First-principles data

## NbTi3O8 [P2/m]
PBEsol results
lattice constant a: 4.657 Å
b: 2.954 Å
unit-cell parameter c: 9.322 Å

## Au3Cu [P4/mmm], Cd substituting for Cu, 1 in 8
PBEsol results
lattice constant a: 2.867 Å
unit-cell parameter c: 7.706 Å
average nearest-neighbor distance at the 12-coordinate dopant site: 2.796 Å
relative change in volume per atom: 1.690 %